We ran hybrid DFT (HSE06) on Bi8W7S14 (space group P3) and found that its calculated direct band gap is 0.67 eV.